First-principles data

Crystal  System  Theory  Cr-Cl distance (breaking bond) [Å]  Cr-Cl Mayer bond order (breaking bond)  H-N distance (breaking bond) [Å]  H-N Mayer bond order (breaking bond)  Cr-N distance (forming bond) [Å]  Cr-N Mayer bond order (forming bond)
the transition state of the gas-phase protolysis CrO2Cl2 + N2H4 → CrO2(NH2NH)Cl + HCl  singlet path  ωB97X-D3(BJ)  3.08  0.22  1.06  0.77  1.97  1.18